| crystal | symmetry | system | theory | remark | result |
|---|---|---|---|---|---|
| Si–O bond cleavage by H2O in the titanium silicate cluster SiF3-OTi(OH)3 in aqueous solution | - | in neat water with 3 additional explicit waters, associative route | ωB97M-V/SMD//B3LYP-D4 | this method missed its lab check; the vibrations don't confirm a saddle; includes the metal's uptake of water; the metal may hold too few waters; forms with a further bridge, which can be much lower, were left out | ΔG(TS3, Si–O cleavage) vs. separated reactants at 25 °C 38.2 kJ mol⁻¹ |
| the reaction HCOOH* → CHOH* + O* on Mo(110) precovered with 1.1 PhMe per nm² | - | 1.75 nm² cell | harmonic transition-state theory on r2SCAN+rVV10//rev-vdW-DF2 | the same calculation in rev-vdW-DF2 missed its lab check on clean surfaces' barriers | decadic logarithm of the forward rate coefficient in s⁻¹ at 200 °C 8.1; decadic logarithm of the forward rate coefficient in s⁻¹ at 300 °C 9.0; decadic logarithm of the forward rate coefficient in s⁻¹ at 400 °C 9.6; log10 of the site-normalized backward rate constant in s⁻¹ at unit coverages, 300 °C -2.8 |
| m-HfO2 | - | vacancy–N complex (V_{O}–N_{O}), at O sites with 4 Hf neighbors (average 2.20 Å) and 4 Hf neighbors (average 2.20 Å), spin moment 1 μB in the 0 charge state and 0 μB in the -1 charge state, with the 0 charge state in a metastable structure | DFT-HSE06 | such values missed their lab check | lattice relaxation energy in charge state 0, starting from the relaxed structure of charge state -1 0.97 eV; mean number of phonons emitted (Huang–Rhys factor) on relaxing in charge state 0 from the charge -1 geometry 29; ħΩ (charge 0, 0/-1 configuration coordinate) 27 meV; lattice relaxation energy in charge state -1, starting from the relaxed structure of charge state 0 0.95 eV; mean number of phonons emitted (Huang–Rhys factor) on relaxing in charge state -1 from the charge 0 geometry 28; ħΩ (charge -1, 0/-1 configuration coordinate) 27 meV |
| wurtzite GaN | P63mc | Pd on Ga's site, neutral, 3 unpaired electrons, 1e20 defects/cm³, averaged over directions | PBEsol (partly with r2SCAN force constants) + T-matrix and Boltzmann transport | the same calculation in r2SCAN missed its lab check; leaves out scattering by the defect's spin or reorientation | lattice contribution to the thermal conductivity at 200 K 170 W m-1 K-1; lattice contribution to the thermal conductivity at 400 K 90.5 W m-1 K-1; lattice contribution to the thermal conductivity at 600 K 63.8 W m-1 K-1 |
| amorphous In-Ga-Zn oxide (In:Ga:Zn = 2:3:1) | - | O atom (bonded to 1 In, 1 Ga and 1 Zn; 2.90 Å from the defect) at an O vacancy holding one H (charge -1; as H on metal; the missing O was bonded to 2 In, 1 Ga and 1 Zn; nearest metals In at 1.7 Å, Zn at 2.2 Å, Ga at 2.3 Å, In at 3.1 Å and Ga at 3.4 Å) | DFT-r2SCAN | not checked against measurements; a learned potential made the glass; it may ionize in a larger cell; metals trap two of the electrons, and in HSE06 such forms are almost never as stable as charge +1; without the cell's charged background, about 0.2 eV higher per unit of positive charge; with the core hole its sign may differ | initial-state contribution to the O 1s binding energy shift from the average over O atoms in the defect-free film -0.67 eV; initial-state O 1s core-level shift (CLS) from the same atom's binding energy in the pristine structure 0.32 eV |
| reaction Rh(hfac)(CO)2* → Rh(CO)2* + hfac* on Rh(111) precovered with 2.5 I per nm² | - | 1.57 nm² cell, hfac: hexafluoroacetylacetonate | RPBE//rev-vdW-DF2 | the barrier may be too high, as the path starts above the reactants' lowest state | apparent activation barrier, referenced to the gas-phase reactant 0.88 eV |
| reaction acac* → CH3C(CH)O* + CH3CO* on Co/Si-terminated CoSi2(110) | - | acac: acetylacetonate | optB88-vdW//rev-vdW-DF2 | the same calculation in rev-vdW-DF2 missed its lab check | forward activation barrier from the adsorbed reactant 0.61 eV |
| amorphous In-Ga-Zn oxide (In:Ga:Zn = 3:2:1) | - | In atom (bonded to 6 O; 3.19 Å from the defect) at an O vacancy holding one H (charge +1; as H on metal; the missing O was bonded to 1 Ga and 3 Zn; nearest metals Ga at 1.8 Å, Zn at 2.1 Å, Zn at 2.4 Å, Zn at 2.5 Å and In at 3.2 Å) | DFT-r2SCAN | not checked against measurements; a learned potential made the glass; without the cell's charged background, about 0.2 eV higher per unit of positive charge; with the core hole its sign may differ | initial-state contribution to the In 1s binding energy shift from the average over In atoms in the defect-free film 0.11 eV; initial-state In 1s core-level shift (CLS) from the same atom's binding energy in the pristine structure 0.08 eV |